Simulation summary

InCdZn$_6$Ca$_8$ (Cmmm) by PET-MAD-S 1.6 (machine-learned potential) (remark: doubtful) -> energy of mixing from Ca4Zn3In and Ca4Zn3Cd in the I4/mmm structure 0.267 meV/atom